Simulation summary

An In atom (bonded to 6 O; 3.83 Å from the defect) at an O vacancy holding two H (charge 0; as two H on metals; the missing O was bonded to 3 In; nearest metals In at 2.0 Å, In at 2.1 Å, In at 2.2 Å, In at 3.3 Å and Zn at 3.3 Å) in amorphous In-Zn mixed oxide with a molar In-to-Zn ratio of 5:1 was studied in LAK on r2SCAN geometries (remark: such values missed their lab check, which had only other elements; a learned potential made the glass), where its quadrupole coupling C_Q of ¹¹⁵In equals -316 MHz.
the HF2⁻-induced splitting of the Si–N bond of the water-solvated silicon nitride cluster Si(OH)3-NH2 (no additional explicit waters, 1 M etchant, associative alternative to the lowest path found) was studied in ωB97M-V/SMD//B3LYP-D4 (remark: this method missed its lab check; with so few waters the barrier may be far off; ωB97M-V's Si-N barriers are far below those from measured etch rates), where its Gibbs energy barrier at 25 °C (largest rise from the reactants or any minimum reached first) equals 55.6 kJ/mol.
Within LAK on r2SCAN geometries, a Ga atom (bonded to 5 O; 3.21 Å from the defect) at an O vacancy holding one H (charge +1; as H on metal; the missing O was bonded to 1 In and 2 Ga; nearest metals Ga at 1.8 Å, In at 1.9 Å, Ga at 2.8 Å, Ga at 3.3 Å and Ga at 3.4 Å) in amorphous mixed oxide of indium, gallium and zinc in the atomic proportions 2:3:1 (remark: such values missed their lab check; a learned potential made the glass; the sign means little, as η is near 1) is found to have a quadrupole coupling C_Q of ⁷¹Ga of 8.8 MHz.
Within ωB97X-D3(BJ), gaseous NbPhCl4⁺ (doublet, cation of: tetrachloro(phenyl)niobium) is found to have a largest Cl-Nb-Cl angle of 148 degrees.
Within LAK on r2SCAN geometries, an In atom (bonded to 4 O; 3.30 Å from the defect) at interstitial H (charge -1; as H on metal; nearest metals In at 1.9 Å, In at 2.1 Å, Ga at 2.3 Å, Ga at 2.6 Å and In at 2.8 Å) in amorphous mixed oxide of indium, gallium and zinc in the atomic proportions 10:1:1 (remark: such values missed their lab check, which had only other elements; a learned potential made the glass; usually not the lowest form at this charge) is found to have a quadrupole coupling C_Q of ¹¹⁵In of -252 MHz.
Within optB88-vdW//rev-vdW-DF2, HI adsorbed on Si-terminated NbSi2(10-12) precovered with 5.2 I per nm² (1.53 nm² cell) (remark: the same calculation in rev-vdW-DF2 missed its lab check on clean surfaces) is found to have an adsorption energy (negative if bound) of -0.59 eV and a change in adsorption energy from the clean surface (positive if weaker) of -0.22 eV.
A surface Zr atom (bonded to 6 O, and to N of the adsorbate; 1.6 Å below the adsorbate-free surface's top heavy atom) beside intact adsorbed 1,2,4-triazole on monoclinic ZrO2(-111) hydroxylated to 4.5 bridged OH groups/nm² (adsorption density 0.75 nm⁻²) was studied in r2SCAN ΔSCF on r2SCAN+rVV10 geometries (remark: its lab check passed, but had no case like this; its calibration, in a metal, may not carry over; less sure for a transition metal in a compound), where its core-level Zr 3d5/2 binding energy (from the vacuum level of the adsorbate-free surface, calibrated to one measured line) equals 185.88 eV.
aqueous acid attack by H3O⁺ on cluster-modeled HfO2 (Hf(OH)3-OHf(OH)3) with hydrolytic Hf-O bond rupture (hydrolysis reaction, 6 additional explicit waters, etchant concentration 1 mol/L) was studied in ωB97M-V/SMD//B3LYP-D4 (remark: this method missed its lab check; includes the metal's uptake of water; the metal may hold too few waters; forms with a further bridge, which can be much lower, were left out), where its electronic energy of the reactant complex relative to the separated reactants equals -247.5 kJ/mol, its electronic energy of the transition state relative to the separated reactants (Hf-O breaks) equals -188.4 kJ/mol and its electronic energy of the product complex relative to the separated reactants equals -206.2 kJ/mol.
The etch step (*Ge)2GeBr2 + Br(g) → (*Ge)GeBr3 + *Ge• (Br• breaking the Ge-Ge back bond; once the site has reacted with 1 HBr) on Ge(111), with one H on each top Ge atom (1.25 nm² cell) was studied in r2SCAN+rVV10 (remark: its electronic state is in doubt; without the halogen atom's spin-orbit coupling), where its zero-point correction to the reaction energy (from the separated reactants to the product) equals 0.00 eV.
Diffusion of interstitial iron in GaN (path: the lowest for long-range travel within one plane, charge +1) was studied in HSE06 (remark: a loosely converged saddle; not checked against measurements), where its migration barrier equals 0.84 eV.
Within RPBE on rescaled r2SCAN geometries, an extra O atom in amorphous Ru50Ti50 (in one cell, at the highest saddle of the easiest endless path, with nearby atoms Ti 2.01, Ti 2.05, Ru 2.08, Ti 2.13, Ru 2.31 Å away, without zero-point energy) (remark: not checked against measurements; for H in metallic glasses such barriers are mostly above the measured ones; a learned potential made the glass) is found to have an activation energy of permeation (per atom, from triplet O2 gas) of -1.87 eV and an activation energy of diffusion of 2.01 eV.
The band of the C-C stretch of CH bonded to two C and Ru (the lower in wavenumber of 2 such; one mode per cell) at the reacting site after the step RuCp2 → Ru(C5H5)* + C5H5* on adsorbate-free W(110) (supercell cross-section 1.1 nm²) was studied in r2SCAN+rVV10 (remark: the product may have lower forms), where its mean length of the stretching bonds equals 1.423 Å and its Cartesian force constant between the bond's two atoms (along the bond) equals 28.0 eV/Å².
Within harmonic transition-state theory on rev-vdW-DF2, adsorbed AlHI → adsorbed AlI + adsorbed H on η2-CuAl(001) with Al/Cu termination, lattice axes labelled so that b < c < a (remark: this method missed its lab check on barriers) is found to have a log10 of the forward rate constant in s⁻¹ (200 °C) of 6.7, a log10 of the forward rate constant in s⁻¹ (300 °C) of 7.9, a log10 of the forward rate constant in s⁻¹ (400 °C) of 8.8 and a log10 of the backward rate constant in s⁻¹ (300 °C, per site at unit coverages) of 8.7.
Within LC-ωPBE-D3(BJ)/SMD//B3LYP-D4, NH2O⁻ attack on Ge(SiH3)3–H (molecular model of SiGe) in water with rupture of the Ge–H bond (plus 3 explicit H2O, etchant conc. 1 M, proceeding associatively) (remark: this method missed its lab check) is found to have a Gibbs energy of the reactant complex relative to the separated reactants (25 °C) of 30.2 kJ/mol, a Gibbs energy of the first transition state relative to the separated reactants (Ge-O forms, 25 °C) of 93.3 kJ/mol, a Gibbs energy of the intermediate relative to the separated reactants (adduct, 25 °C) of 88.7 kJ/mol, a Gibbs energy of the second transition state relative to the separated reactants (Ge-H breaks and H transfer, 25 °C) of 131.6 kJ/mol and a Gibbs energy of the product complex relative to the separated reactants (25 °C) of 51.3 kJ/mol.
Within optB88-vdW//rev-vdW-DF2, the reaction ZrCl4(g) + 2 Si2H6(g) → ZrSi2(s) + 2 SiCl2(g) + 6 H2(g), per ZrCl4 consumed (remark: this method missed its lab check, putting depositions too far uphill) is found to have an electronic reaction energy of 2.89 eV, a reaction free energy with each gas at 1 bar (200 °C) of -0.05 eV, a reaction free energy with each gas at 1 bar (300 °C) of -0.59 eV and a reaction free energy with each gas at 1 bar (400 °C) of -1.15 eV.
the reaction Ru(cymene)(tmm)* → Ru(cyclo[C(C(CH3)2)CHCHC(CH3)CHCH])(tmm)* + H* on Ru(0001) precovered with 7.5 NH per nm² (1.59 nm² cell, cymene: p-cymene, tmm: trimethylenemethane) was studied in harmonic transition-state theory on RPBE//rev-vdW-DF2 (remark: the layer has a lower arrangement that the search missed; any barrier to entering the layer is left out; may be too fast, as any rise to the separated fragments isn't counted), where its log10 of the reaction probability per collision from the gas (300 °C, if the layer doesn't block it) equals -34.0.
Within r2SCAN+rVV10, the reaction S (adatom) + Ge (top layer) → S (top layer) + Ge (adatom) (an adatom's exchange into the top layer) on clean Ge(001)-(2×1) (periodic surface cell, 2.56 nm²) (remark: not checked against measurements) is found to have an activation barrier of 1.16 eV and a reverse barrier (from an intermediate) of 0.72 eV.
An O atom (bonded to 1 In, 1 Ga and 2 Zn; 3.62 Å from the defect) at an O vacancy holding two H (charge +2; as one H on metal and a hydroxyl; the missing O was bonded to 1 Ga and 3 Zn; nearest metals Zn at 1.8 Å, Zn at 1.9 Å, Ga at 2.2 Å, Zn at 2.9 Å and Ga at 3.3 Å) in amorphous In-Ga-Zn oxide (In:Ga:Zn = 1:3:2) was studied in r²SCAN (remark: such values missed their lab check; a learned potential made the glass), where its quadrupole coupling C_Q of ¹⁷O equals -1.61 MHz and its field-gradient asymmetry η equals 0.87.
Within binary-encounter-Bethe (BEB) theory on G0W0 levels//ωB97X-D3(BJ), gaseous Zn(OSiMe3)2 (name: bis(trimethylsiloxo)zinc) (remark: not checked against measurements) is found to have a total electron-impact ionization cross section at 100 eV of 30.6 Å², a total electron-impact ionization cross section at 200 eV of 24.8 Å², a total electron-impact ionization cross section at 500 eV of 14.9 Å² and a total electron-impact ionization cross section at 1000 eV of 9.19 Å².
Within ωB97M-V/C-PCM//B3LYP-D4, Si–Ge bond oxidation in Si(OH)F2-GeH3 (SiGe cluster model) by aqueous H2O2 (1 M etchant, +3 explicit H2O, multi-step oxidation) (remark: this method missed its lab check; the change with temperature is unreliable; ωB97M-V's barriers for Ge and SiGe are far above those from measured etch rates) is found to have a log10 of the Eyring rate per bond in s⁻¹ (80 °C, 1 mol/L of etchant) of 0.0.
A fluorine–fluorine defect pair (FO–FO) in zircon-type ZrSiO4 (charge +1, spin 1/2, about C2 symmetry, nucleus: Zr with 6 O at 2.14 to 2.33 Å and 2 F at 2.32 Å, with the most spin) was studied in DD-PBE0 on HSE06 geometries (remark: not checked against measurements; this charge is never the stable one), where its quadrupole coupling eQVzz/h of ⁹¹Zr equals -30.3 MHz.
Within HSE06, a chromium substitutional on gallium (CrGa) in GaAl3P4 (P-43m) (alloy with ordered site occupancies) (remark: less sure for a partly filled d or f shell; this method missed its lab check) is found to have a transition level above valence band (+1/0) of 0.41 eV, a transition level below conduction band (+1/0) of 1.90 eV, a transition level above valence band (0/-1) of 1.25 eV and a transition level below conduction band (0/-1) of 1.06 eV.
Within LC-ωPBE-D3(BJ)/SMD//B3LYP-D4, the aqueous cleavage of the Si-N bond of Si(NH2)2-NH in the ring Si(NH2)2NH(SiH2NH)3 (a cluster model of silicon nitride) by water (helped by H3PO4) (3 further explicit waters, etchant at 1 mol/L, associative path) (remark: this method missed its lab check; in ωB97M-V/SMD it lies below a neighboring minimum, so is no barrier from that side) is found to have a Gibbs energy of the fourth transition state relative to the separated reactants (H transfer, 25 °C) of -40.9 kJ/mol.
the O interstitial at the SiO2/Si0.75Ge0.25(110) interface (Si0.75Ge0.25 strained to Si) (3.3 Å into the amorphous SiO2 from interface 1, bonded to 2 Si at charge 0, bonded to 2 Si at charge -2, Fermi level at the VBM of Si0.75Ge0.25, against O2 molecules) was studied in r²SCAN (remark: one site in one model; its rebonding leaves an atom further out short of a bond; not converged with the cell's size; not checked against measurements), where its formation energy (charge -2) equals -1.61 eV.
Within r²SCAN, a Ga atom (bonded to 4 O; 3.82 Å from the defect) (the higher in coupling of 2 such) at interstitial H (charge -1; as a hydroxyl; nearest metals Ga at 2.6 Å, Ga at 2.7 Å, In at 2.7 Å, In at 2.8 Å and In at 3.2 Å) in amorphous mixed oxide of indium, gallium and zinc in the atomic proportions 3:1:1 (remark: such values missed their lab check; a learned potential made the glass; metals trap two of the electrons, and in HSE06 such forms are almost never as stable as charge +1) is found to have a quadrupole coupling C_Q of ⁷¹Ga of 7.6 MHz and a field-gradient asymmetry η of 0.66.
F2 on rutile SnO2(110) with a fluorinated surface of 4.7 terminal and 4.7 bridging F per nm² (adsorbed without dissociation, 0.78/nm²) was studied in ωB97M-V//r2SCAN+rVV10 (remark: not checked against measurements; depends on the slab's thickness), where its adsorption energy (negative if bound) equals -0.15 eV.
The removal of one surface atom as H2O(g) on HF-covered hexagonal La2O3(0001) (11.6 HF per nm², starting from the bare surface) (1.20 nm^2 surface supercell) was studied in rev-vdW-DF2//r2SCAN+rVV10 (remark: not checked against measurements; a rebuilt layer, which a real surface needn't reach; an upper bound), where its removal energy (at the easiest site found, with any ligands taken from the surface) equals 0.92 eV.
Hf-N scission by OH⁻ at an oxidized Hf nitride surface (aqueous, cluster model HfF3-NHHf(OH)3) (hydrolysis reaction, 3 additional explicit waters, etchant concentration 1 mol/L) was studied in ωB97M-V/C-PCM//B3LYP-D4 (remark: this method missed its lab check; the metal has fewer neighbors than in many solids, so may react far more easily than its film; the metal may hold too few waters; ωB97M-V's barriers on metals are below measured ones; forms with a further bridge, which can be much lower, were left out), where its Gibbs energy barrier at 25 °C (largest rise from the reactants or any minimum reached first) equals 101.9 kJ/mol and its log10 of the Eyring rate per bond in s⁻¹ (25 °C, 1 mol/L of etchant) equals -5.1.
Within r2SCAN molecular dynamics, the recoil ejection of Si from the surface of α-cristobalite SiO2(101) with 4.9 Si–H per nm² (kick along the outward normal to the Si atom, which has 4 Si-O bonds to the surface and lies 2.36 Å below the highest atom, 1.63 nm² cell at 0 K, one trajectory after a recoil of 30.41 eV, the departing fragment being the kicked atoms with any ligands that hung on them, less any that have broken away) is found to have a magnetic moment within the departing fragment's atomic spheres (at 37.11 fs) of 0.18 μB, a magnetic moment within the departing fragment's atomic spheres (at 46.88 fs) of 0.26 μB, a magnetic moment within the departing fragment's atomic spheres (at 60.88 fs) of 0.22 μB, a magnetic moment within the departing fragment's atomic spheres (at 97.14 fs) of 0.22 μB and a magnetic moment within the departing fragment's atomic spheres (at 127.14 fs) of 0.16 μB.
Within r2SCAN+rVV10, (0001)-oriented wurtzite Al0.67Sc0.33N between shorted (110)-oriented tungsten electrodes (8 cation planes thick, ordered alloy with zigzag chains of the rarer cation, bcc W strained to fit the film, abrupt single-domain model, with 1 N added for each outermost cation at its top interface, polarized toward the top interface, planes counted from the interface that the polarization points away from) (remark: not checked against measurements) is found to have an out-of-plane polar cation-anion offset in cation plane 1 of 0.55 Å, an out-of-plane polar cation-anion offset in cation plane 2 of 0.53 Å, an out-of-plane polar cation-anion offset in cation plane 3 of 0.53 Å, an out-of-plane polar cation-anion offset in cation plane 4 of 0.53 Å, an out-of-plane polar cation-anion offset in cation plane 5 of 0.53 Å and an out-of-plane polar cation-anion offset in cation plane 6 of 0.53 Å.
Within HSE06, a vanadium substitutional on zinc in MgZnSe2 (P-4m2) (alloy with ordered site occupancies) is found to have a distance from the V atom to its nearest neighbour, Se (charge +1) of 2.43 Å, a displacement of the V atom from the lattice site (charge +1) of 0.00 Å, a distance from the V atom to its nearest neighbour, Se (charge 0) of 2.54 Å and a displacement of the V atom from the lattice site (charge 0) of 0.14 Å.
Within r²SCAN, an O atom (bonded to 2 Ga and 1 Zn; 1.61 Å from the defect) at interstitial H (charge +1; as a hydroxyl; nearest metals Zn at 2.4 Å, Zn at 2.4 Å, In at 2.5 Å, In at 2.6 Å and Ga at 2.7 Å) in amorphous mixed oxide of indium, gallium and zinc in the atomic proportions 2:1:2 (remark: such values missed their lab check; a learned potential made the glass) is found to have a quadrupole coupling C_Q of ¹⁷O of 4.96 MHz and a field-gradient asymmetry η of 0.58.